BaGe3S4 (Cmmm) / GGA-PBEsol (remark: without LO-TO splitting) / maximum zone-center phonon frequency (no LO-TO splitting): 278 cm^-1
tetragonal BCCu2In2Rh4 (No. 139), shear strain of +6.75% between the [110] and [001] directions / HSE / theoretical E_gap: 0.0 eV
α-tin (No. 227) / GGA-PBEsol / Voigt-Reuss-Hill Poisson ratio ν_VRH: 0.279 / Vickers hardness (empirical model): 3.324 GPa / longitudinal acoustic velocity (polycrystalline average): 3.557 km s⁻¹ / aggregate shear-wave velocity VS: 1.968 km s⁻¹ / elastic-constant Debye temperature TD: 200.2 K [experiment: Debye temperature = 210 K (gray); Sn (I41/amd): Vickers hardness = 7 kgf/mm² (microhardness), transverse speed of sound = 1.67 km/s (298 K); Sn (phase not stated): longitudinal speed of sound = 3.32 km/s (plate (bulk) velocity); Sn (tetragonal, I41/amd): Poisson's ratio = 0.33 (298 K)]
rhombohedral Se4TeZn5 (No. 160) / r²SCAN / heat of formation: -0.8 eV/atom
triclinic C12H12N2Te2 (No. 2), uniaxially strained by +2.4% along [001], zero transverse strain / DD-RSH-CAM / theoretical lowest direct band-gap energy E_dir: 3.185 eV
trigonal Ge3NiPt2Zr3 (No. 156) / HSE / ρ: 9.367 g/cm³ / average distance from each atom to its closest neighbor: 2.584 angstrom / unit-cell edge length a: 4.284 angstrom / unit-cell parameter c: 10.49 angstrom / first-shell ⟨d⟩ at the Zr site: 2.741 angstrom
Hf2CrMn (Fm-3m), -3% uniaxial strain along [111], other dimensions held / LDA (remark: doubtful) / strain energy Es: 10.07 meV atom⁻¹ / applied uniaxial stress (σ > 0 for tension): -6.619 GPa
trigonal InLaO6Pt (No. 149) / OFR2 / heat of formation: -1.6 eV/atom